imidazole adsorbed on α-cristobalite SiO2(101) with 2.4 OSiMe3 and 2.4 OH per nm², coverage 0.61 per nm², intact
functional: r2SCAN+rVV10
remark: one of several forms of this termination
surface distortion energy: 0.25 eV
distortion energy of the adsorbate, E_dist,ads: 0.01 eV
interaction energy of the deformed adsorbate and surface: -1.13 eV
nonlocal dispersion component of E_ads: -0.33 eV

Si at the coincidence-site-lattice interface Rh(111)/bcc Ta(110), 1 solute per 0.75 nm², 6:5 surface unit cell match, twist angle 19.5°, Ta strain -0.4% and -2.4%
functional: DFT (PBEsol)
remark: not checked against measurements; an idealized interface, with no sites tried inside the Ta
energy change on moving the solute from a substitutional site in bulk Rh to the most stable segregation site: -0.10 eV

amorphous indium gallium zinc oxide with an atomic ratio of In:Ga:Zn = 2:1:1, O atom (bonded to 3 In and 1 Ga; 3.89 Å from the defect) at interstitial H (charge +1; as a hydroxyl; nearest metals In at 2.6 Å, Ga at 2.6 Å, In at 2.6 Å, Ga at 2.6 Å and In at 2.9 Å)
functional: HSE06 on r2SCAN geometries
remark: such values missed their lab check; a learned potential made the glass; includes a lasting rearrangement of the glass; the sign means little, as η is near 1
C_Q(¹⁷O): -1.34 MHz

bare (111) face of copper, reaction Ta(NMe2)5 → C10H29N5Ta* + H* (by C-H scission; Ta(NMe2)5 = pentakis(dimethylamido)tantalum) at a full inhibitor layer of acetylacetone (enol) (bound by Hacac → C5H7O2* + ½ H2; 2.7 per nm²), less one molecule per cell,, 1.48 nm² supercell, gas pressure 10 Pa
functional: transition-state theory on rev-vdW-DF2//r2SCAN+rVV10
remark: not checked against measurements; an unconfirmed saddle; the inhibitors move aside, over an unknown barrier; with estimated vibrations
Arrhenius activation energy of the reaction from the adsorbed state at 250 °C: 0.49 eV
base-10 logarithm of the unimolecular rate constant from the adsorbed state in s⁻¹ at 250 °C: 9.3
log10 of the reactive sticking coefficient at 250 °C: -3.6

reduced-density amorphous InGaZnO4 (ρ = 5.24 g cm⁻³), Ga atom (bonded to 4 O; 3.75 Å from the defect) at interstitial H (charge -1; as H on metal; nearest metals In at 1.9 Å, In at 2.1 Å, Ga at 3.1 Å, Ga at 3.1 Å and Zn at 3.4 Å)
functional: DFT (r2SCAN)
remark: such values missed their lab check; a learned potential made the glass; usually not the lowest form at this charge
quadrupole interaction constant C_Q of the ⁷¹Ga nucleus: -8.9 MHz
quadrupolar asymmetry parameter ηQ: 0.53

β-Si3N4(0001) with 6.0 NH2 and 6.0 NH per nm², reaction N-H* + Ir(acac)3 → N-Ir(acac)2* + Hacac (first ligand exchange), 1.50 nm² cell
functional: r2SCAN+rVV10
remark: a structure isn't fully relaxed
zero-point correction to ETS, with the separated reactants as the zero of energy: -0.03 eV
ΔZPE_ads before reaction: 0.00 eV
zero-point correction to ΔE_rxn, from the separated reactants to the separated products: -0.01 eV

the gas-phase dissociative electron attachment e⁻ + Al(NMe2)3 → Al(NMe2)2⁻ + NMe2
functional: ωB97M-V//ωB97X-D3(BJ)
remark: not checked against measurements
0 K thermochemical limit for the reaction: 2.79 eV

gaseous Ru(EtCp)(dmpd), name: (2,4-dimethylpentadienyl)(ethylcyclopentadienyl)ruthenium (DER)
functional: ωB97M-V without VV10//ωB97X-D3(BJ)
dipole moment: 1.03 D

gaseous ClO3, name: chlorine trioxide
functional: r2SCAN-D4//ωB97X-D3(BJ)
remark: this method's mean absolute error is over its lab check's limit
EA_adiab: 3.76 eV

reaction [Al(OH)3–OSi(OH)3]⁻(aq) + HF(aq) (Al–O cleavage, Al silicate cluster model), 3 added explicit waters, c(etchant) = 1 mol/L, via initial addition of the new group to the metal
functional: ωB97M-V/SMD//B3LYP-D4
remark: this method missed its lab check; includes the metal's uptake of water; the metal may hold too few waters; forms with a further bridge, which can be much lower, were left out
electronic energy of the reactant complex relative to the isolated reactants: -77.5 kJ/mol
ΔE_elec of TS1 (Al-F formation) vs. separated reactants: -49.5 kJ/mol
electronic energy ΔE of intermediate 1 (bond unbroken, new ligand other than H₂O on the metal centre) with respect to the free reactants: -114.4 kJ/mol
electronic energy of the transition state involving 2 hydrogen transfers (TS2) referenced to the infinitely separated reactants: -45.2 kJ/mol
electronic energy of the second reaction intermediate referenced to the free reactants (before bond cleavage, metal bearing a new non-water ligand): -73.6 kJ/mol
ΔE(TS3, Al–O cleavage) relative to isolated reactants: -68.7 kJ/mol

the reaction chain-C6* → 2 CCC* on Al/Co-terminated CoAl(110), chain-C6: a chain of bare carbon atoms
functional: optB88-vdW//rev-vdW-DF2
remark: the same calculation in rev-vdW-DF2 missed its lab check
barrier height from the adsorbed reactant to the transition state: 1.79 eV

mono-H-terminated Si(100)-(2×1) (one H bonded to each dimer atom), etch step (*Si)2(*SiH)SiF + F2(g) → (*Si)(*SiH)SiF2 + *SiF (F2 breaking the Si-Si back bond), surface unit cell of 1.18 nm²
functional: r2SCAN+rVV10
length of the new Si-F bond in the product (shorter of two): 1.59 Å
length of the new Si-F bond in the product (longer of two): 1.63 Å

gaseous fluorodimethylaluminium (AlMe2F), Al atom (bonded to F and 2 C), isolated gas-phase molecule
functional: r2SCAN+rVV10
Al-F bond distance: 1.66 Å
Al-C bond distance: 1.94 Å

substitutional Al on the Ir site at the 52.2° Σ75 (3 -4 0)/(2 -11 10) asymmetric grain boundary in CsCl-type IrAl, 5.95 antisite defects per nm², lowest-energy structure found
functional: r2SCAN + Landauer transport
remark: this method missed its lab check on pure metals' clean boundaries; a lower structure may exist; may not be converged
resistance-area product: 15.6 fΩ m²
1 − T̄ for electrons incident from the (3 -4 0) grain (T̄ = mean transmission probability): 82.7 %
1 − T̄ for electrons incident from the (2 -11 10) grain (T̄ = mean transmission probability): 82.9 %
conductance per area from the Landauer formula: 0.05313 ×10¹⁵ S/m²

ruthenium interstitial in amorphous HfSiO4, net charge +4, Fermi energy at midgap, cell average over ground-state sites
functional: r2SCAN+rVV10 on r2SCAN geometries
remark: not checked against measurements; a learned potential made the glass
solution energy referenced to bulk Ru: 6.13 eV
E_sol (ref. free Ru atom): -0.54 eV

gas-phase dissociative ionization e⁻ + AsH2(NHtBu) → AsH(NHtBu) + H⁺ + 2 e⁻
functional: r2SCAN-D4//ωB97X-D3(BJ)
remark: not checked against measurements
0 K thermochemical limit for the reaction: 16.34 eV

SiOH* → OH* + Si* on Mo(321)
functional: harmonic transition-state theory on optB88-vdW//rev-vdW-DF2
remark: the same calculation in rev-vdW-DF2 missed its lab check on barriers
log10(kf/s⁻¹) at 200 °C: 11.7
log10(kf/s⁻¹) at 300 °C: 11.9
log10(kf/s⁻¹) at 400 °C: 12.0
lg(k_rev/s⁻¹) at 300 °C, site-normalised, unit coverages: 3.2

amorphous indium gallium zinc oxide with an atomic ratio of In:Ga:Zn = 2:3:1, Ga atom (bonded to 5 O; to 4 O without the defect; 3.66 Å from the defect) at interstitial H (charge -1; as H on metal; nearest metals Ga at 1.6 Å, Zn at 1.7 Å, Ga at 2.5 Å, Ga at 3.0 Å and In at 3.0 Å)
functional: DFT (r2SCAN)
remark: such values missed their lab check; a learned potential made the glass; usually not the lowest form at this charge; includes a lasting rearrangement of the glass
quadrupole interaction constant C_Q of the ⁷¹Ga nucleus: 27.0 MHz
quadrupolar asymmetry parameter ηQ: 0.54

magnesium oxide (MgO), N at the O position, lowest-energy configuration for each charge state
functional: DFT (r2SCAN)
remark: not checked against measurements
triply degenerate eigenvalue of the elastic dipole tensor (q = -1, EF = Ev, > 0 for dilatation of the crystal): 5.0 eV

a free-standing (001) film of 6 cation layers cut from tetragonal (P42/nmc) HfO2, indexed on a 3.6 × 3.6 × 5.2 Å cell, with 2 × (O replaced by NH) on each face per 25 Å² cell
functional: r2SCAN on r2SCAN+rVV10 geometries
remark: not checked against measurements; it may have no barrier to the lower form; only metastable
surface energy γ (mean of both faces, relative to the crystal and free NH3 and H2O at 0 K): 2.91 J/m2
E_form referenced to monoclinic P21/c bulk and free molecular NH3 and H2O at 0 K: 918.1 meV per cation
energy per O-to-NH exchange on the clean film by reaction with NH3 and loss of H2O (products minus reactants): 1.133 eV

amorphous indium gallium zinc oxide with an atomic ratio of In:Ga:Zn = 1:1:2, Zn atom (bonded to 4 O; 3.86 Å from the defect) at an O vacancy holding two H (charge 0; as two H on metals; the missing O was bonded to 2 In and 2 Zn; nearest metals Zn at 2.1 Å, Zn at 2.2 Å, In at 2.2 Å, In at 2.5 Å and Zn at 3.5 Å)
functional: DFT (r2SCAN)
remark: not checked against measurements; a learned potential made the glass; with the core hole its sign may differ
Zn 1s binding energy shift in the initial-state approximation, relative to the Zn mean in the pristine film: -0.44 eV
Zn 1s BE shift (initial state only, same atom, defective minus pristine): -0.32 eV

gaseous RuClBr⁺, quartet, cation of: bromochlororuthenium
functional: ωB97X-D3(BJ)
E_ZPE: 0.058 eV

the aqueous equilibrium [Cu(H2O)4]⁺ + C7H6N2 ⇌ [Cu(C7H6N2)(H2O)2]⁺ + 2 H2O, ligand, in any protonation state: benzimidazole
functional: DLPNO-CCSD(T)/CBS//B3LYP-D4 plus ωB97M-V/SMD solvation with no outer waters
remark: the same calculation in ωB97M-V/SMD missed its lab check; the method's mean absolute error on like measurements is 9.5 log units
common logarithm of the equilibrium binding constant at 25 °C: 9.8

HF2⁻-induced Si–O scission of SiF3-OSi(NH2)3 (SiON cluster model) in water, 3 additional explicit H₂O, etchant at 1 mol L⁻¹, associative reaction path
functional: ωB97M-V/SMD//B3LYP-D4
remark: this method missed its lab check
electronic energy ΔE of transition state 4 (Si–O bond rupture) referenced to the free reactants: -102.6 kJ/mol
relative electronic energy of intermediate 4 (adduct, separated reactants = 0): -120.8 kJ/mol
electronic energy of the fifth transition state relative to the separated reactants (Si-F forms): -100.0 kJ/mol
electronic energy of the fifth intermediate (adduct) relative to the separated reactants: -159.9 kJ/mol
electronic energy of the sixth transition state relative to the separated reactants (4 H transfers): -97.9 kJ/mol
electronic energy of the sixth intermediate relative to the separated reactants (adduct): -124.7 kJ/mol